PBE+D3(BJ) run on ordered Cd0.5Zn0.5Te (space group R3m) finished: calculated largest energy gap near the Fermi level = 0.712 eV, calculated energy separation between the highest filled and lowest empty states = 0.712 eV
GGA-PBE run on (10-10)-oriented NiAs-type MgTe surface, 10.9 Å film finished: calculated E_g = 1.41 eV; vs expt.: bulk MgTe (zincblende, F-43m): band gap 3.4 eV (direct, low temperature)
SevenNet-l3i5 (machine-learned potential) run on (110)-oriented sphalerite-type CdTe surface, 11.4 Å film finished: specific surface energy = 0.19 J/m2
GGA-PBE run on (11-20)-oriented In2AlP2As surface (space group P3m1), 4.2 Å film finished: VBM depth below vacuum = 5.52 eV